At the TASK level, BaLa2Nb2O9 (No. 139) shows a mean electron effective mass of 0.48 electron masses.